First-principles data

r2SCAN predicts that Ga3Cm(BO3)4 (R32) has a minimum boron–oxygen bond distance d_min of 1.37 Å, a minimum gallium–oxygen bond distance d_min of 1.93 Å and a Cm–O nearest-neighbor distance of 2.38 Å.
r2SCAN gives monoclinic Ti₈ON₃ (C2/m) a Bader volume averaged over Ti sites of 12.9 Å³, a Bader volume averaged over O sites of 10.2 Å³ and a Bader volume averaged over N sites of 11.3 Å³.